First-principles data

## vacancy of B beside O on N's site in free-standing monolayer h-BN
r2SCAN+rVV10 results
remark: a lower bound, as the guest's own compounds aren't counted; not checked against measurements
defect formation energy in the neutral charge state, B-rich limit, O2 gas as the O reservoir: 2.62 eV
defect formation energy in the neutral charge state, N-rich limit, O2 gas as the O reservoir: 2.62 eV

## Ru_Se defect in a free-standing 2H-MoSe2 monolayer
DFT-HSE06 results
remark: a hybrid suits the metal reservoir poorly; a lower bound, as the guest's own compounds aren't counted; not checked against measurements
zero-charge defect formation energy, molybdenum-rich growth conditions, bulk hcp Ru as reference phase: 2.94 eV
zero-charge defect formation energy, selenium-rich growth conditions, bulk hcp Ru as reference phase: 4.10 eV

## S on Se's site beside a vacancy of Se in the same plane in free-standing monolayer 2H-WSe2
DFT-HSE06 results
remark: a lower bound, as the guest's own compounds aren't counted; not checked against measurements
E^f[D^0] at the W-rich limit, with α-S as the S reservoir: 0.59 eV
E^f[D^0] at the Se-rich limit, with α-S as the S reservoir: 2.53 eV

## As substitutional at the Se site of freestanding single-layer GaSe
DFT-HSE06 results
remark: not checked against measurements
neutral defect formation energy (solid arsenic and solid selenium references): 1.85 eV

## Pb on Sn's site in free-standing monolayer 1T-SnSe2
rev-vdW-DF2 results
remark: not checked against measurements
E_form (neutral) w.r.t. fcc Pb and α-Sn: 1.04 eV

## As at the Se site of monolayer PdSe2 in the pentagonal phase (free-standing)
DFT-HSE06 results
remark: a hybrid suits the metal reservoir poorly; not checked against measurements
neutral defect formation energy (solid arsenic and solid selenium references): 0.77 eV

## substitutional Al–S vacancy complex, with Al at the W site, in freestanding monolayer 2H-WS2
rev-vdW-DF2 results
remark: not checked against measurements
formation energy when neutral (from fcc Al, bcc W and α-S): 4.86 eV